Crystal  Symmetry  Case  Theory  Computed band gap E_g [eV]
AgAuNiSn  P3m1  at 2.5 GPa  PBEsol+DMFT  0.0